When a Si dangling bond (backed by three C) with As in place of the Si near the interface of nitrided SiO2 on the polar faces of 4H-SiC (0.7 Å into the 4H-SiC from interface 1, the Si face, (0001), of 4H-SiC against nitrided SiO2) is calculated with HSE (remark: one site in one model; this method missed its lab check), the Et − Ev (+1/0), 4H-SiC is 0.19 eV.